Simulation summary

Calculations on Mg incorporated on the Hf sublattice paired with S incorporated on the O sublattice in monoclinic HfO2 (charge +2, on the O site with 3 Hf at 2.04 to 2.14 Å, atom: Mg with 5 O at 1.94 to 2.17 Å, 1 S at 2.34 Å and 2 Hf at 2.75 to 2.84 Å, part of the defect) with r²SCAN ΔSCF (remark: such values missed their lab check, which had only other elements; the frozen core may make Mg's shifts 10 to 20% too large) yield a Mg 2p core-level shift with respect to Mg_Hf in the -2 charge state of 0.04 eV, a Mg 2p BE shift due to initial-state effects, relative to the Mg-on-Hf defect at q = -2 of 0.45 eV and a final-state relaxation contribution to the Mg 2p BE shift (reference: Mg on the Hf sublattice at charge -2) of -0.41 eV. With HSE06 ΔSCF on r²SCAN geometries, we obtain for Mg incorporated on the Ga sublattice paired with Si incorporated on the Ga sublattice in GaN (charge 0, atom: Mg with 4 N at 2.02 to 2.09 Å, part of the defect) (remark: such values missed their lab check, which had only other elements; the frozen core may make Mg's shifts 10 to 20% too large) a Mg 2p core-level shift with respect to Mg_Ga in the -1 charge state of 0.60 eV. With PBEsol ΔSCF on r²SCAN geometries, we obtain for Be at a substitutional site paired with Mg at a substitutional site in diamond (C) (charge -2, atom: Mg with 1 Be at 1.92 Å and 12 C at 1.92 to 2.60 Å, part of the defect) (remark: such values missed their lab check, which had only other elements; one k-point can split like atoms by about 0.3 eV; the frozen core may make Mg's shifts 10 to 20% too large) a Mg 2p core-level shift with respect to Mg_C in the -2 charge state of 1.20 eV. Calculations on Mg on Si's site next to Si on N's site in beta-Si3N4 in P63/m (charge +3, on the N site with 3 Si at 1.73 to 1.74 Å, atom: Mg with 6 N at 2.24 to 2.82 Å and 2 Si at 2.89 Å, part of the defect) with r²SCAN ΔSCF (remark: such values missed their lab check, which had only other elements; the frozen core may make Mg's shifts 10 to 20% too large) yield a Mg 2p core-level shift with respect to Mg_Si in the -2 charge state of 7.31 eV, a Mg 2p BE shift due to initial-state effects, relative to the Mg-on-Si defect at q = -2 of 7.45 eV and a final-state relaxation contribution to the Mg 2p BE shift (reference: Mg on the Si sublattice at charge -2) of -0.14 eV.